DFT results

MACE-MPA-0 (machine-learned potential) run on Sn2SiGeSe6S2, 2D form finished: E_mix (reference: Sn2SiGeSe8 and Sn2SiGeS8 sheets of the same type) = -5.959 meV atom⁻¹